WC run on elpasolite Rb2NaInF6, magnesium dopant on a sodium site, 1/4 substitution (remark: doubtful) finished: total magnetic moment per cell = 0.311 μ_B, maximum site-projected spin moment = 0.038 μ_B
rVV10 run on ZrOTe (P4/nmm), iodine dopant on a tellurium site, 1/8 substitution (remark: doubtful) finished: total magnetic moment per cell = 0.105 μ_B, maximum site-projected spin moment = 0.016 μ_B
HSE12 run on FeMn2S4 (Cm), germanium dopant on a manganese site (6-fold site), 1/8 substitution finished: total magnetic moment per cell = 3 μ_B, maximum site-projected spin moment = 4.192 μ_B
PBEsol+D3(BJ) run on AlSe (P6_3mc), bromine dopant on a selenium site (site 4 of 4), 1/24 substitution (remark: doubtful) finished: total magnetic moment per cell = 0.374 μ_B, maximum site-projected spin moment = 0.015 μ_B
PBEsol+D3 run on H6NC2OCl (P2_1/m), silicon dopant on a nitrogen site, 1/4 substitution finished: total magnetic moment per cell = 1 μ_B, maximum site-projected spin moment = 0.188 μ_B
LDA+U+SOC run on periclase (MgO), cobalt dopant on a magnesium site, 1/27 substitution finished: total magnetic moment per cell = 2.989 μ_B, maximum site-projected spin moment = 2.700 μ_B, magnitude of the largest atomic orbital magnetic moment = 1.092 μ_B
HSE12s run on HfTi2NbN4 (P4mm), chromium dopant on a titanium site (site 1 of 2), 1/8 substitution (remark: doubtful: the k-mesh, or the interpolation on it, may be too coarse) finished: total magnetic moment per cell = 2.756 μ_B
WC run on SrCaSb (I4/mmm), Pb substituting for Sb, 1 in 10 finished: total magnetic moment per cell = 1 μ_B, maximum site-projected spin moment = 0.068 μ_B
r2SCAN run on monoclinic GdNbO4, vanadium dopant on a niobium site, 1/4 substitution finished: total magnetic moment per cell = 28 μ_B, maximum site-projected spin moment = 6.936 μ_B
r2SCAN run on BaAlBO3F2 (P-62c), mercury dopant on an aluminum site, 1/6 substitution finished: total magnetic moment per cell = 1 μ_B, maximum site-projected spin moment = 0.152 μ_B
PBEsol run on Mg2Zn3S4Se (Cm), neutral Zn vacancy (next to 3 S and 1 Se), 30-atom cell (remark: doubtful: the moment doesn't fit the electron count, so bands are partly filled on this k-mesh) finished: total magnetic moment per cell = 1.332 μ_B, maximum site-projected spin moment = 0.276 μ_B
TASK run on Sr2GeO4 (Ama2), La substituting for Sr (15-fold site), 1 in 8 finished: total magnetic moment per cell = 1 μ_B, maximum site-projected spin moment = 0.242 μ_B